We ran SevenNet-l3i5 (machine-learned potential) on K$_{4}$PbP$_{2}$ (R-3m, rhombohedral) and found that its heat of formation is -0.23 eV/atom.
When PbAl$_{2}$ZrO$_{6}$ (P4/mmm, tetragonal) is calculated with HSE06@PBE, the calculated smallest valence-to-conduction band gap at the same k-point is 4.077 eV.